| formula | space group | functional | ΔE_f [eV/atom] | lab value |
|---|---|---|---|---|
| CaZn2BiSb | P3m1 | HSE06+D3 | -0.5 | - |
| Lu7Ni2 | C2/c | PBE | -0.2 | - |
| cadmium titanium oxide (CdTiO3) | No. 163 | r²SCAN | -2.5 | CdTiO3 (phase not stated): formation enthalpy = -1231.8 kJ/mol, or -2.5535 eV/atom (298 K) |
| BaRhAsF | P4/nmm | PBE | -2.0 | - |
| hafnium sulfide (Hf2S) | No. 194 | r²SCAN | -1.2 | - |
| Y3O3BrCl2 | No. 59 | r²SCAN | -3.4 | - |
| silver bismuth sulfide (AgBiS2) | No. 164 | r2SCAN+D4 | -0.3 | AgBiS2 (phase not stated): formation enthalpy = -118.6 kJ/mol (298 K, EMF) |
| ZrTiN2Cl2 | No. 25 | PBE | -1.7 | - |
| sodium manganese iron antimonide (Na5Mn4Fe2Sb6) | No. 1 | r²SCAN | -0.3 | - |
| Ga4SeS3 | No. 156 | r2SCAN+rVV10 | -0.7 | - |
| magnesium manganese vanadium sulfide (Mg3Mn3V2S8) | No. 164 | r²SCAN | -1.3 | - |
| sodium lanthanum technetium oxide (NaLaTc2O6) | No. 155 | r²SCAN | -2.3 | - |